{"formula": "C11H14BrNO3S", "sg": "P-1, triclinic", "xc": "r²SCAN+rVV10", "conduction-band density-of-states effective mass [m_0]": 4.7, "electron effective density of states (Nc) at 300 K [cm^-3]": 2.6e+20, "gap to the next-higher conduction band [eV]": 0.17, "effective mass (holes) [m_0]": 6.0, "valence-band density-of-states effective mass [m_0]": 6.1, "NV (300 K) [cm^-3]": 3.8e+20}
{"formula": "C3H5N7O2", "sg": "Cc, monoclinic", "xc": "r²SCAN+rVV10", "splitting of the top two valence bands [eV]": 0.00}
{"formula": "Fe3Al13", "sg": "R3c, rhombohedral", "xc": "r2SCAN", "mean Fe Bader volume [Å3]": 32.4, "mean Al Bader volume [Å3]": 10.1}
{"formula": "C22H20F4I2N4O2", "sg": "P-1, triclinic", "xc": "r²SCAN+rVV10", "formation energy from the elements [eV atom⁻¹]": -0.25}
{"formula": "MgAg4Ga", "sg": "P4/mmm, tetragonal", "xc": "r2SCAN", "formation energy from the elements [eV atom⁻¹]": -0.04}
{"formula": "RaHoAgS3", "sg": "C2/m", "xc": "HSE06", "remark": "4f levels left out", "calculated electronic band gap [eV]": 1.97}
{"formula": "RuIrGa2", "sg": "P4/mmm, tetragonal", "xc": "r2SCAN", "ε1 at 633 nm": 5.2, "optical dielectric constant (imaginary part, 633 nm)": 9.5}
{"formula": "La2Pd4GeP3", "sg": "P4mm, tetragonal", "xc": "r2SCAN", "CIELAB lightness": 73, "CIE 1976 a* coordinate": -3, "b* coordinate in CIELAB colour space": 1, "colour coordinate C* (CIELAB)": 3}
{"formula": "LaMnRu", "sg": "Imma, orthorhombic", "xc": "r2SCAN", "average net Bader charge per La atom [e]": 1.07, "average net Bader charge per Mn atom [e]": 0.17, "average net Bader charge per Ru atom [e]": -1.24}
{"formula": "Pd7AgTe2", "sg": "I4/mmm, tetragonal", "xc": "r2SCAN", "average net Bader charge per Pd atom [e]": -0.11, "average net Bader charge per Ag atom [e]": 0.14, "average net Bader charge per Te atom [e]": 0.33}
{"formula": "KEuPS4", "sg": "Pnma, orthorhombic", "xc": "r²SCAN+rVV10", "electric field gradient (EFG) Vzz at potassium nuclei [×10²¹ V/m²]": 1.72, "asymmetry parameter η of the K EFG tensor": 0.27, "K quadrupolar coupling constant CQ (absolute value) [MHz]": 2.50, "highest K NQR frequency [MHz]": 1.27, "electric field gradient (EFG) Vzz at europium nuclei [×10²¹ V/m²]": -8.49, "asymmetry parameter η of the Eu EFG tensor": 0.44}
{"formula": "Ni2O(PO4)", "sg": "I41/amd", "xc": "HSE06", "largest sphere-integrated Ni moment magnitude [Bohr magnetons]": 1.47, "largest sphere-integrated O moment magnitude [Bohr magnetons]": 0.20}
{"formula": "NiRh18Zn10B8", "sg": "P4/mbm", "xc": "r2SCAN", "net magnetization [T]": 0.047, "spin polarization P at the Fermi energy [%]": -5}
{"formula": "HfSnMoO6", "sg": "P42nm, tetragonal", "xc": "r2SCAN", "abs(m_spin) on Mo (SOC) [Bohr magnetons]": 1.06}
{"formula": "Y5Mg4Ga", "sg": "P4/mmm, tetragonal", "xc": "r2SCAN", "logarithmic volume derivative of the magnetic moment": -0.51, "incompressibility K [GPa]": 48.0}
{"formula": "PrScGe", "sg": "I4/mmm, tetragonal", "xc": "r2SCAN", "volume-specific absorption cross-section σ_abs/V of a small sphere in H₂O (400–700 nm) [μm²/μm³]": 16, "volume-specific absorption cross-section σ_abs/V of a small sphere in H₂O (700–1350 nm) [μm²/μm³]": 4.4}